Simulation summary

crystal  symmetry  case  lab value  functional  remark  electron effective mass m* [m0]
monoclinic AlCl4Hg2In  Cm  -  -  LMBJ  -  0.72
hexagonal silicon(IV) oxide (SiO2)  P6_322  uniaxial strain ∥ [0001]: -0.8%  SiO2 (amorphous): electron mass 0.5 m_e (film, tunnelling effective mass, thermally grown thin oxide, Fowler-Nordheim tunnelling)  r2SCAN+D4  -  0.57
trigonal LaO6SbZr  P312  -  -  vdW-DF-C09  -  0.55
PbZrO3  R-3  -  -  r²SCAN  -  1.01
Be2Zn3S3Te2  R3m  +5.4% shear strain between [0001] and [1-100]  -  GGA-PBEsol  -  0.20
Ba2MnP2O8  C2/m  +0.8% biaxial strain in the (001) plane  -  HISS  -  0.83
monoclinic C14H24Ge2  C2/m  -  -  r2SCAN+D3(BJ)  doubtful  2.31
Sr2MnBr6  R-3  -  -  r2SCAN+rVV10  doubtful  6.63